crystal & symmetry & system & theory & remark & formation energy [eV] \\
\hline
Rb2KTeH & P4/mmm & neutral Te vacancy, 40-atom cell, from the pure elements & vdW-DF-cx & doubtful: it includes the strain energy of another functional's geometry & 5.61 \\
Ge2La5Te & #69 & neutral missing Ge atom, supercell size: 32 atoms, reference: pure elements & PET-OMat-S (machine-learned potential) & - & 2.44 \\